Simulation summary

At the PBEsol level, a Sr-on-La substitution in LaNaS₂O₈ (P-1) (1/4 substitution) shows a net spin magnetisation per cell of 1 μ_B and a largest on-site spin moment of 0.061 μ_B.

At the HSE06 level, an OsMgO₄(010) slab (Cmmm) (d_slab = 13.0 Å) (remark: doubtful: it includes the strain energy of another functional's geometry) shows a specific surface energy of 0.7 J/m2.

At the r2SCAN level, the (100) surface of Ba3Sn2 (P43212) (13.1 Å film) shows a specific surface energy of 0.6 J/m2.

At the PBEsol level, Al₇Cu₂Ni₃Pt₂ (Amm2) shows a density of 8.145 g/cm3, an average nearest-neighbor distance of 2.527 angstrom, an a of 3.084 angstrom, a unit-cell parameter b of 4.088 angstrom, a c-axis length of 28.53 angstrom and a Pt–neighbour distance averaged over the 8 closest atoms of 2.586 angstrom.